{"formula": "Ba2InSr", "sg": "P4mm", "case": "neutral Sr-site vacancy, 32-atom host supercell, chemical potentials taken from the elemental phases", "xc": "PET-OMat-S (machine-learned potential)", "formation enthalpy [eV]": 1.45}
{"formula": "(110) AgCl6Fr2Sc surface", "sg": "Fm-3m", "case": "film 11.0 angstroms in thickness", "xc": "HSE06", "theoretical minimum vertical band gap [eV]": 4.565}
{"formula": "(001) CoLaSr surface", "sg": "Cmcm", "case": "film 7.9 angstroms in thickness", "xc": "r2SCAN", "theoretical E_gap [eV]": 0.00}
{"formula": "Al4Mo2NbPt4", "sg": "Cm", "case": "neutral Pt-site vacancy (next to 2 Al, 2 Mo, 2 Nb and 6 Pt), supercell size: 33 atoms", "xc": "HSEsol", "remark": "doubtful: the average over energy may be far from the value at the Fermi level itself, and can even change the other way", "average DOS within approximately ±0.4 eV of the Fermi level [states/eV per atom]": 0.412}